First-principles data

[rev-vdW-DF2] atomic Co adsorbed on Al/Co-terminated CoAl(110) precovered with 4.4 AlCl per nm², 0.91 nm² cell: d_min(Co–Al), adsorbate Co to surface Al = 2.35 Å, shortest bond between an Co atom of the adsorbate and an Co atom of the surface = 2.63 Å